Simulation summary

Calculations on Ta2Cr3Si(21-30) [P6_3/mmc, no. 194] (nonmagnetic calculation) with r2SCAN+rVV10 yield a work function of 4.15 eV. Calculations on NiGeSb [Pbca, no. 61] with DFT (r2SCAN) yield a shear modulus of 67 GPa and a Young's modulus of 166 GPa. Calculations on Na3GdBr6 [P2_1/c, no. 14] with hybrid DFT (HSE06) yield a calculated least direct gap of 5.28 eV. With r2SCAN+rVV10, we obtain for ilmenite-type ZnSnO3 a bulk modulus of 176 GPa. Calculations on sodium in an interstitial position in ordered Sr0.75Ca0.25O [Pm-3m, no. 221] with the study of a defect (r2SCAN, against HSE06's band edges) yield a defect's formation energy in mid-gap, under the growth that favours it of 1.91 eV and an interstitial's formation energy in mid-gap, from its element of 1.91 eV. With DFT (r2SCAN), we obtain for CuIn2PSe2 [I-4m2, no. 119] a formation energy of -0.50 eV/atom. Calculations on Sn15CH64 [P1, no. 1] with rev-vdW-DF2 yield a net magnetic moment of 0.00 μB/atom. With DFT (r2SCAN), we obtain for the (110) surface of HfPd3 [Pm-3m] a work function of 4.22 eV. Calculations on Ba4BiS2 [Cmcm] with r2SCAN+rVV10 yield a formation energy of -1.79 eV/atom. Calculations on interstitial C in CdSnAsP [I212121] with the study of a defect (r2SCAN+rVV10, against HSE06's band edges) yield a defect's formation energy in mid-gap, under the growth that favours it of 3.68 eV and an interstitial's formation energy in mid-gap, from its element of 3.68 eV. With DFT (r2SCAN), we obtain for NaLi6Au5 [Immm, no. 71] a net magnetic moment of 0.00 μB/atom. Calculations on Cu4Ge(121) [I4/m, no. 87] with RPBE yield an adsorption energy of H by RPBE of -0.18 eV. Calculations on ScTaC2 [R-3m, no. 166] with DFT (r2SCAN) yield a density of 8.87 g/cm³, an energy above competing phases of -38 meV/atom, a cohesive energy of 7.63 eV/atom and a states at Fermi level of 0.12 per eV per atom. With DFT (r2SCAN), we obtain for BiCuP2Te6 [R-3, no. 148] an electronic permittivity by r2SCAN of 15.30. Calculations on TbHf2Co9(11-26) [R-3m, no. 166] with DFT (r2SCAN) yield a work function of 4.02 eV. Calculations on AuAl31O48 [R3, no. 146] with DFT (r2SCAN) (remark: the magnetic order is undecided) yield a largest atomic moment of 0.84 μB, a magnetisation of 0.03 T and a lead of parallel spins over the best other order of 0.0 meV per magnetic atom. Calculations on BaAs2P(110) [C2/m, no. 12] with DFT (r2SCAN) yield an ionization energy of 3.37 eV. Calculations on IrZn15 [P-6m2, no. 187] with revTPSS yield a formation energy of -0.07 eV/atom. Calculations on Mg2WPt9 [P4/mmm, no. 123] with DFT (r2SCAN) yield a bulk modulus of 230 GPa. With RPBE, we obtain for the (11-22) surface of Pd7B3 [P63mc] a surface energy of 1.22 J/m2. Calculations on CaYIO6 [P-31c, no. 163] with DFT (r2SCAN) yield an electronic permittivity by r2SCAN of 3.30. Calculations on Mn24ZrSi7O32F16 [Cm, no. 8] with r2SCAN+U yield a volume of 12.2 Å³/atom. With DFT (r2SCAN), we obtain for HfCrCo [Amm2, no. 38] a bulk modulus of 111 GPa. Calculations on a substitutional aluminum impurity at the silicon site in moganite (SiO2) with the study of a defect in HSE06 (with r2SCAN's lattice and size correction) yield a defect's donor level by HSE06, below the conduction-band bottom of 7.72 eV, a defect's acceptor level by HSE06, above the valence-band top of 1.42 eV and a defect's deepest level by HSE06, from the nearer band edge of 1.42 eV. Calculations on YCu4Ga [Cmmm, no. 65] with RPA on RPBE's orbitals, for r2SCAN's lowest face yield a surface energy by the RPA of 1.56 J/m². Calculations on NdZnAsO [P4/nmm, no. 129] with r2SCAN+rVV10 yield a bulk modulus of 82 GPa. Calculations on a neutral Co vacancy in Co3Ni2 [R-3m] (Co-rich) with DFT (r2SCAN) yield a formation energy of 1.69 eV. With r2SCAN+rVV10, we obtain for Mg4NiRh [P6_222, no. 180] a volume of 17.3 Å³/atom. With DFT (r2SCAN), we obtain for FeZn [P4/nmm, no. 129] a density of 7.86 g/cm³, an energy above competing phases of 48 meV/atom, a cohesive energy of 3.03 eV/atom and a states at Fermi level of 0.45 per eV per atom. Calculations on fcc Pb(111) with DFT (r2SCAN) yield a surface energy of 0.32 J/m2. Measurements on Pb (Fm-3m) find a mean surface energy of 0.62 J/m² (high temperature, near melting point). Calculations on the (201) surface of LaNi2SbAs [P4/nmm] (no spin) with DFT (r2SCAN) yield a surface energy of 1.08 J/m2. Calculations on Cr5Si [P-3m1, no. 164] with DFT (r2SCAN) yield a largest atomic moment of 1.91 μB, a magnetisation of 0.33 T and a size of the spin polarisation at Fermi level of 88 %.